Calculations on the reaction O-H* + BCl3 → O-BCl2* + HCl on a-SiO2 (4.1 OH/nm²) (A = 1.45 nm², P = 10 Pa) with transition-state theory on ωB97M-V//r2SCAN+rVV10 (remark: not checked against measurements; one patch of a glass that a learned potential made; the slab has a lower form) yield an Arrhenius activation energy for desorption of the gaseous product at 250 °C of 0.25 eV and a 250 °C desorption rate constant of the gaseous product, as log10(k/s⁻¹) of 13.0. With transition-state theory on r2SCAN+rVV10, we obtain for the reaction N-H* + RuCpEt(CO)2 → N-RuEt(CO)2* + CpH (RuCpEt(CO)2 = dicarbonyl(cyclopentadienyl)(ethyl)ruthenium) on amorphous Si3N4 with 4.3 NH2 and 4.3 NH per nm² (1.16 nm² cell, gas at 10 Pa) (remark: not checked against measurements; its edge-sharing tetrahedra may be unusually reactive; one patch of a glass that a learned potential made; the slab has a lower form) an Arrhenius activation energy for desorption of the gaseous product at 250 °C of 0.55 eV, a log10(A_des / s⁻¹) for the gaseous product at 250 °C of 17.0 and a 250 °C desorption rate constant of the gaseous product, as log10(k/s⁻¹) of 11.6.